DFT results

Formula; Symmetry; Method; Remark; ΔH_mix relative to GaAl₂BN₄ (Aem2) and GaSc₂BN₄ (Aem2) [meV/atom]
orthorhombic GaScAlBN₄; Aem2, No. 39; DFT (PBE); doubtful: the cell and its end members may not have kept one structure; 52.18